We ran hybrid DFT (HSE06) on the (11-20) surface of Y2PtTe in R-3m (6.1 Å film) and found that its ionization energy is 3.29 eV. When a (010) slab of strontium cadmium antimonide Sr2CdSb2 in Cmc2_1 (film 8.8 angstroms in thickness) is calculated with hybrid DFT (HSE06), the calculated band gap is 1.12 eV. We ran r2SCAN+D3(BJ)-ATM+SOC on Zr substituting for Y in MgYRh in P31m (1 in 9) and found that its density of states within about 0.4 eV of the Fermi level is 0.559 states/eV per atom. We ran PET-MAD-S 1.6 (machine-learned potential) on MgY2Zn3Cd in Cm and found that its bulk modulus is 61 GPa. We ran HSE06+D3 on Au2AlGaS4 in I222 and found that its shear modulus (Hill average) is 15.15 GPa, its Young's modulus (Hill average) is 37.69 GPa, its energy of mixing from AuAlS2 and AuGaS2 in the Ibam structure is 1.854 meV/atom and its Poisson's ratio (Hill average) is 0.244. When C substituting for N (site 3 of 3) in Hf5NbN6 in P-6m2 (1 in 24) is calculated with HSEsol, the density of states within about 0.4 eV of the Fermi level is 0.212 states/eV per atom. When ordered Mg0.5Cd0.5S(010) surface in Pmc2_1 (film 7.0 angstroms in thickness) is calculated with HISS, the electron affinity is 3.46 eV. We ran r2SCAN+rVV10 on P substituting for S (site 5 of 8) in TiSnPt2S8 in P3m1 (1 in 32) (remark: doubtful) and found that its net spin moment of the cell is 0.125 μB and its largest spin moment on one atom is 0.023 μB. We ran DFT (PBEsol) on lutetium digermanate(110) surface in C2/m (film 16.1 angstroms in thickness) and found that its electron affinity is 3.39 eV. We ran DFT (r2SCAN) on Sn substituting for Si in Mg2SiO4 in Cmc21 (1 in 6) and found that its substitution energy is 3.71 eV. We ran r2SCAN+SOC on strontium hexafluorogermanate in Fm-3m and found that its energy of formation is -3.30 eV/atom. When a (100) slab of rubidium magnesium silver telluride RbMgAgTe2 in I-4m2 (film 13.4 angstroms in thickness) is calculated with SOGGA (remark: doubtful: the cells may differ in a second way, such as a distortion that only some of them made, so their differences needn't come from the stated change), the surface energy is 0.37 J/m2. We ran DFT (PBEsol) on a neutral H interstitial in Al8P6AsSb in Amm2 (32-atom cell, from the pure elements) and found that its defect formation energy is 1.72 eV. When In5GaAs2Sb4 in P1 is calculated with hybrid DFT (HSE06), the calculated widest gap near the Fermi level is 0.201 eV and the calculated gap between filled and empty levels is 0.201 eV. When intermetallic PdAgZnIn in F-43m is calculated with GAM, the lowest optical phonon at the zone centre (negative if imaginary) is 116.6 cm⁻¹. When Pd incorporated on the Nb sublattice (PdNb) in niobium(II) sulfide in P3m1 (1 in every 18 substituted) is calculated with MACE-MPA-0 (machine-learned potential), the substitution energy is 1.63 eV. When the hafnium tin platinum selenide HfSnPt2Se8 in P2/m is calculated with HSE06+D3(BJ), the calculated widest gap near the Fermi level is 0.499 eV and the calculated gap between filled and empty levels is 0.499 eV. We ran DFT (PBEsol) on Al incorporated on the Sn sublattice (AlSn) in orthorhombic strontium tin oxide in Pnma (1 in every 8 substituted) (remark: doubtful: the moment doesn't fit the electron count, so bands are partly filled on this k-mesh) and found that its net spin moment of the cell is 0.768 μB and its largest spin moment on one atom is 0.114 μB. We ran r2SCAN+SOC on the (001) surface of SrGa2Al in Pnma (11.4 Å film) (remark: doubtful) and found that its density of states within about 0.2 eV of the Fermi level is 0.371 states/eV per atom. When the strontium silver telluride SrAg2Te2 in P-3m1 is calculated with hybrid DFT (HSE06), the calculated smallest direct gap is 1.717 eV. We ran hybrid DFT (HSE06) on neutral antisite Pd on the Ag sublattice (PdAg) in palladium silver fluoride PdAgF4 in P2_1/c (supercell of 24 atoms) and found that its density of states within about 0.4 eV of the Fermi level is 0.176 states/eV per atom. We ran DFT (r2SCAN) on a (10-10) slab of copper iron aluminum oxide Cu2FeAlO4 in P-3m1 (film 4.9 angstroms in thickness) and found that its net moment is 0.62 μB/atom. We ran optB88-vdW on Hf incorporated on the Ti sublattice (HfTi) in intermetallic TiRh4Zn2Al in P4/mmm (1 in every 4 substituted) (remark: doubtful: it includes the strain energy of another functional's geometry) and found that its substitution energy is -0.44 eV. When a sheet of cobalt platinum selenide CoPt3Se8 in R-3m (1L nanosheet) is calculated with r2SCAN+rVV10, the energy of formation is -0.28 eV/atom. When cadmium diarsenide(110) surface in Pna2_1 (film 9.9 angstroms in thickness) is calculated with DFT (r2SCAN), the surface energy is 0.45 J/m2. When neutral antisite Pd on the Ni sublattice (PdNi) (next to 3 Co and 9 Ni) in intermetallic Co2PdNi6 in C2/m (36-atom supercell, referenced to the pure elements) is calculated with r2SCAN+rVV10 (remark: doubtful: it includes the strain energy of another functional's geometry), the defect formation energy is 0.16 eV. When CsCl-type SmTl is calculated with DFT (r2SCAN), the net moment is 2.93 μB/atom. When the (001) surface of NbAu2 in Cmcm (12.0 Å film) is calculated with DFT (LDA), the work function is 5.18 eV. We ran r2SCAN+SOC on intermetallic Mg4Ag2Cu in R-3m and found that its density of states within about 0.4 eV of the Fermi level is 0.311 states/eV per atom. We ran DFT (r2SCAN) on intermetallic PtAuAg2(010) surface in C2/m (film 7.1 angstroms in thickness) and found that its surface energy is 1.28 J/m2. When a neutral Pt vacancy (12-fold site) in Pt5SnSb in P4/mmm (28-atom cell) is calculated with r2SCAN+D3(BJ)-ATM, the density of states within about 0.4 eV of the Fermi level is 0.320 states/eV per atom. When intermetallic Co5Pd3 in Amm2 is calculated with SevenNet-0 (machine-learned potential), the shear modulus (Hill average) is 43.16 GPa, the Young's modulus (Hill average) is 118.9 GPa, the highest zone-centre vibration of the computed cell is 233.8 cm⁻¹, the energy of mixing from Co and Pd in the P63/mmc structure is 74.15 meV/atom, the Poisson's ratio (Hill average) is 0.378 and the longitudinal speed of sound in a polycrystal is 4.714 km/s.